Computed values

Formula & Symmetry & System & Method & Remark & Result \\
\hline
hexagonal Ru & P63/mmc, #194 & yttrium substitutional & DFT-r2SCAN & - & Bader charge of Y 1.47 e; magnetic moment of Y 0 μB; relaxation volume 9.8 Å³; shortest Y-Ru distance 2.74 Å \\
hexagonal MoP & P-6m2, #187 & vacancy-assisted yttrium migration, replacing molybdenum, with a molybdenum-site vacancy as its partner & DFT-r2SCAN & a structure wasn't relaxed in its final electronic state & Bader charge of Y (in the lowest state) 1.59 e; magnetic moment of Y (in the lowest state) 0 μB; relaxation volume (in the lowest state) 10.7 Å³; shortest Y-P distance (in the lowest state) 2.60 Å; shortest Y-Mo distance (in the lowest state) 3.21 Å \\
wurtzite AlN & P63mc, #186 & complex of yttrium at the aluminum position and a nitrogen interstitial, charge +3, atom: Y with 6 N at 2.14 to 3.05 Å, part of the defect & DFT-r2SCAN & - & Bader charge of Y (ground state) 1.97 e \\
extra Y atom in organosilicate glass (SiCOH) whose bridges are one-quarter CH2 & - & charge state +2, averaged over the lowest-energy site in each cell & DFT-r2SCAN & the glass is a bond-switching model & Bader charge of Y 1.75 e; net spin moment 1 μB \\
(010)-oriented monoclinic HfO2 between (110)-oriented molybdenum electrodes with an additional 5.6 oxygen atoms per square nanometre & - & added Y atom (bonded to 6 O at 2.16 to 2.33 Å and 1 Mo at 3.56 Å; 3.0 Å into the monoclinic HfO2(010) from the electrode's outer plane) at Y on Hf's site (3.0 Å into the monoclinic HfO2(010) from the electrode's outer plane) in a stack & DFT-r2SCAN & one small model of the interface; atoms move off their sites & Bader charge of Y (ground state) 2.19 e; gain of electrons on the atom with a core hole (in the bands within about 1 eV of the Fermi level) 0.29 \\
W2C & P-31m & Y migration by the vacancy mechanism, on W's site, paired with a vacancy of W & DFT-r2SCAN & - & Bader charge of Y (at the transition state) 1.60 e; magnetic moment of Y (at the transition state) 0 μB; relaxation volume (at the transition state) 7.2 Å³; shortest Y-C distance (at the transition state) 2.27 Å \\
alpha-OSn & P4/nmm, #129 & complex of indium at the tin position and yttrium at the tin position, charge 0, atom: Y with 4 O at 2.21 to 2.22 Å, part of the defect & DFT-r2SCAN & - & Bader charge of Y (ground state) 2.10 e \\